First-principles data

## a-Si<sub>3</sub>N<sub>4</sub> with an areal density of 4.3 per nm² for NH<sub>2</sub> and 4.3 per nm² for NH, reaction [C4H10N]H* + HfCp(NMe2)3 → [C4H10N]Hf(C5H5)(NMe2)2* + HNMe2 (HfCp(NMe2)3 = (cyclopentadienyl)tris(dimethylamido)hafnium) at a full inhibitor layer of butylamine (bound by BuNH2 → C4H11N*; 1.7 per nm²), 1.16 nm² cell
r2SCAN+rVV10 results
remark: an unconfirmed saddle; one patch of a glass that a learned potential made; other bonds change too; the slab has a lower form
TS H···N distance, shorter reacting contact: 1.25 Å
longer forming-or-breaking H-N distance at the TS: 1.34 Å
TS Hf···N distance, shorter reacting contact: 2.32 Å
longer forming-or-breaking Hf-N distance at the TS: 2.35 Å

## a-SiO<sub>2</sub> with a surface OH coverage of 4.1 per nm², reaction O-H* + Ti(NMe2)4 → O-Ti(NMe2)3* + HNMe2 (Ti(NMe2)4 = tetrakis(dimethylamido)titanium) at a full inhibitor layer of bis(dimethylamino)dimethylsilane (bound by SiMe2(NMe2)2 + H* → SiC4H12N* + C2H7N; 2.1 per nm²), 1.45 nm² cell
r2SCAN+rVV10 results
remark: an unconfirmed saddle; one patch of a glass that a learned potential made; the slab has a lower form
d(H–N) of the reacting pair at the TS: 1.26 Å
d(Ti–O) of the reacting pair at the TS: 3.66 Å
d(O–H) of the reacting pair at the TS: 1.22 Å
d(Ti–N) of the reacting pair at the TS: 2.05 Å

## a-Al<sub>2</sub>O<sub>3</sub> with a surface OH coverage of 7.2 per nm², reaction O-H* + Mo(NMe2)4 → O-Mo(NMe2)3* + HNMe2 (Mo(NMe2)4 = tetrakis(dimethylamido)molybdenum) at a full inhibitor layer of bis(dimethylamino)dimethylsilane (bound by SiMe2(NMe2)2 + H* → SiC4H12N* + C2H7N; 1.8 per nm²), less one molecule per cell,, 1.11 nm² cell
r2SCAN+rVV10 results
remark: an unconfirmed saddle; one patch of a glass that a learned potential made; the slab has a lower form
d(H–N) of the reacting pair at the TS: 1.54 Å
d(Mo–O) of the reacting pair at the TS: 2.50 Å
TS O–H distance (reacting, shortest of 3): 1.05 Å
largest of 3 reacting O–H interatomic distances at the saddle point: 1.42 Å
d(Mo–N) of the reacting pair at the TS: 2.09 Å

## Ru(0001) (clean surface), reaction [C5H6O2]H* + Hf(NEtMe)4 → [C5H6O2]Hf(NEtMe)3* + HNEtMe (Hf(NEtMe)4 = tetrakis(ethylmethylamido)hafnium) at a full inhibitor layer of acetylacetone (enol) (bound by Hacac → C5H7O2* + ½ H2; 2.5 per nm²), 1.57 nm² cell
r2SCAN+rVV10 results
d(H–N) of the reacting pair at the TS: 1.08 Å
d(Hf–O) of the reacting pair at the TS: 3.33 Å
d(O–H) of the reacting pair at the TS: 1.52 Å
d(Hf–N) of the reacting pair at the TS: 2.27 Å

## TiN (100), bare, reaction RuCp2 → C10H9Ru* + H* (by C-H scission, with the H going to the surface's N; RuCp2 = bis(cyclopentadienyl)ruthenium) at a full inhibitor layer of butanethiol (bound by BuSH → C4H9S* + ½ H2; 5.6 per nm²), less one molecule per cell,, 1.78 nm² cell
r2SCAN+rVV10 results
remark: an unconfirmed saddle; other bonds change too; the reference layer relaxed to a lower form
d(H–N) of the reacting pair at the TS: 1.27 Å
d(C–H) of the reacting pair at the TS: 1.63 Å
d(C–Ti) of the reacting pair at the TS: 2.30 Å